DFT results

Q: What does r²SCAN+rVV10 give for GaEt3 adsorbed on hydroxylated monoclinic HfO2(-111), with 2.3 terminal OH and 2.3 bridging OH per nm² (not dissociated, surface concentration 0.76E14 cm-2) (remark: not checked against measurements)?
A: The ΔE_ads (negative means binding) is -1.61 eV.

Task: estimate the HSE06-D3//r²SCAN+rVV10 result for RuCpEt(CO)2 adsorbed on Si(100)-(2×1), with one H on each dimer atom (coverage 0.85 per nm², intact) (remark: not checked against measurements).
Answer: ΔE_ads (negative means binding) -0.64 eV